indium selenide (InSe$_{2}$) (C2/m)
functional: r2SCAN+rVV10
exfoliation energy (E$_{exf}$): 17.8 meV Å⁻²
exfoliation energy without dispersion correction: 3.6 meV Å⁻²

intermetallic SrMgSn(112) surface (Pnma)
functional: r²SCAN
γ$_{surf}$: 0.74 J m-2

Sc$_{2}$SeS$_{2}$ (Fddd)
functional: r²SCAN
ΔE$_{f}$: -2.12 eV per atom

CdZn3S4 (P-43m)
functional: r2SCAN+rVV10
crystal density: 4.39 g cm⁻³
formation energy with respect to competing phases: 17 meV per atom
atomization energy per atom: 3.23 eV per atom

copper cobalt oxide (Cu$_{2}$CoO$_{4}$) (Fd$\bar{3}$m)
functional: r2SCAN+U
ΔE$_{f}$: -0.92 eV per atom

intermetallic MgCuZn(011) surface (Imma)
functional: r²SCAN
γ$_{surf}$: 1.41 J m-2

Ge2As2Te5 (P-3m1)
functional: the study of doping limits (r2SCAN+rVV10, against HSE06's band edges)
n-type doping limit below the conduction band minimum: 0.66 eV
p-type doping limit above the VBM: -0.01 eV

calcium hafnium ruthenium oxide (Ca$_{24}$Hf$_{3}$RuO$_{32}$) (Pm$\bar{3}$m)
functional: r²SCAN
volume per atom: 14.3 Å3/atom